Calculated properties

CaZnOSe (P6$_3$mc), cell parameters taken from CaZnOS; DD-PBE0+SOC; calculated smallest direct gap: 3.669 eV
In3Al2P5 (I-4m2), +1% biaxial strain in the (001) plane; GGA-PBEsol (remark: doubtful); static permittivity: 12.6
Fr$_2$GeCl$_4$ (I4/mmm); BLYP+SOC; calculated band gap: 2.02 eV
orthorhombic Mg1 S1 Se2 Te1 Zn3 (#25); r²SCAN; mean distance from Te to its 4 nearest neighbours: 2.684 Å
Y$_2$Sc$_2$AlN$_5$ (R3m); GGA-PBEsol; shear modulus (Hill average): 124.5 GPa; Young's modulus (Hill average): 308.1 GPa; elastic constant C11: 359.1 GPa; elastic constant C12: 124.5 GPa; elastic constant C13: 97.26 GPa; elastic constant C33: 405.1 GPa
Rb3Cr3Te5S (Cm); HSE06; density: 5.071 g/cm³; mean distance to the nearest neighbour: 2.873 Å; lattice constant a: 7.061 Å; lattice constant b: 12.24 Å; lattice constant c: 8.544 Å; β of the conventional cell: 106.2 °
InAuSb$_2$ (Cmmm); r²SCAN (remark: without LO-TO splitting); top optical phonon: 144 cm⁻¹
SiGe (P2$_1$), -2% strain applied along the [100] axis; HSE06; calculated smallest direct gap: 1.427 eV